r²SCAN+U gives Cr4MnCoO8 (F-43m) an E_form of -2.23 eV/atom.
r²SCAN+rVV10 predicts that VMgS2 (P4/mmm) has a maximum atomic magnetic moment μ_max of 2.44 μ_B, a spontaneous magnetization of 0.00 T and a min(E_non-FM) − EFM of -129 meV per magnetic atom.
r2SCAN gives BaRbSb (P63/mmc) an absolute ratio of negative- to positive-Grüneisen mode contributions to thermal expansion at 300 K, calculated with r²SCAN of 0.00 %.
Boltzmann equation in the hybrid HSE06 gives tetragonal scheelite VBiO4 (temperature: 300) a mode-averaged relative phonon linewidth ⟨Γ/ω⟩ (HSE06 + BTE, 300 K) of 22.90 %.
r²SCAN+rVV10 gives Ga2TlNaTe3 (C2/m) a V/N of 31.1 Å^3/atom.
HSE06 predicts that Zn2CaSrO4 (P21/c) has a theoretical band gap Eg of 3.88 eV.
r²SCANh gives GaFeBi2O6 (R3) a theoretical min. direct gap of 3.19 eV, a theoretical Eg (with SOC) of 3.03 eV, a D_calc of 8.64 g/cc and a formation energy ΔEcp relative to the most competing phases of 44 meV atom⁻¹.
HSE06 gives HfCa3As2F4 (P-3m1) a theoretical min. direct gap of 1.14 eV and a theoretical Eg (with SOC) of 0.00 eV.
r2SCAN gives Ho6RuO12 (R-3) a V/N of 13.2 Å^3/atom.
r2SCAN predicts that the (210) surface of GaPt2 (Fm-3m) has a work function of 4.98 eV.
Boltzmann equation in r²SCAN gives AlBO3 (C2/m) (temperature: 300) a κl,avg at T = 300 K (r²SCAN) of 45.3 W m-1 K-1, a lattice thermal conductivity along the least conductive direction at 300 K (BTE, r2SCAN) of 23.74 W m-1 K-1, a lattice thermal conductivity anisotropy ratio κ_max/κ_min at 300 K (BTE, r2SCAN) of 2.40, a mean relative phonon linewidth at 300 K (BTE, r2SCAN) of 0.75 % and an off-diagonal share of the lattice thermal conductivity at 300 K from r2SCAN Boltzmann transport of 1.10 %.
r2SCAN predicts that the (001) surface of MoTa (Imma) has a work function of 4.70 eV.
optB86b-vdW predicts that Ge3SiS8 (P1) has an E_form of -0.41 eV/atom.
r2SCAN gives TiCr3N4 (P-6m2) an E_form of -0.83 eV/atom.
r2SCAN gives Sn2CuCoHf2 (I-42d) a compression modulus of 132 GPa.
PBEsol predicts that La4NdRu4As2P2O6 (I4/mmm) has a compression modulus of 90 GPa.
AMSET without the carriers' screening of phonons (r²SCAN's bands fitted to HSE06's, with spin-orbit coupling) predicts that MgAg2GeTe4 (I-4) (temperature: 900, bands: hse06, carriers: holes, doping: 19) has an AMSET hole drift mobility at T = 900 K of 26 cm2/V·s, a hole drift mobility along the second-best axis at T = 900 K from AMSET of 25 cm2/V·s, a ratio of POP to total scattering rate for holes in the pristine crystal at T = 900 K of 87 %, a Fröhlich scattering rate for holes in the pristine material at 900 K of 84.4 per ps, a hole drift mobility μ computed using AMSET at a carrier density of 10¹⁹ cm⁻³ and 900 K of 22 cm2/V·s and an AMSET electrical conductivity at 900 K for a hole concentration of 10¹⁹ cm⁻³ of 35 S/cm.
r²SCAN+rVV10 gives TiZr2GeO8 (I-4) a dn_avg/dP of -0.37 10⁻³ per GPa, a maximum acousto-optic figure of merit M2 for longitudinal waves of 0.83 10⁻¹⁵ s³/kg and a maximum n⁷p²/(ρv) for Brillouin scattering of 72.0 10⁻⁹ m² s/kg.
r2SCAN gives the (011) surface of CoMnSi4 (C2/m) (spin polarization neglected) a surface formation energy of 1.81 J m⁻².
Meep, on r²SCAN predicts that NiLa2Se2S2 (I4/mmm) (gap: own, wavelength: 248, period: 100, width: 30, height: 150) has a wire-grid PER at 248 nm of 42.2 dB and a WGP transmission T (λ = 248 nm) of 40 %.
MPB, on r²SCAN with the gap of HSE06 predicts that MgSeS (R3m) (remark: the shortest wavelength that was tried) has a shortest anomalous-dispersion wavelength λ_min of a waveguide of 1023 nm.
HSE06 predicts that Zn4MgSe5 (P3m1) has a theoretical min. direct gap of 2.51 eV and a theoretical Eg (with SOC) of 2.37 eV.
PBEsol predicts that InPd2Ca (Fm-3m) has a D_calc of 8.25 g/cc, a formation energy ΔEcp relative to the most competing phases of 42 meV atom⁻¹ and a total DOS at the Fermi energy of 0.49 per eV per atom.
r2SCAN predicts that Al2PdAgO4 (R-3m) has a D_calc of 6.46 g/cc, a formation energy ΔEcp relative to the most competing phases of 14 meV atom⁻¹, a cohesive energy per atom of 5.39 eV/atom and a total DOS at the Fermi energy of 0.05 per eV per atom.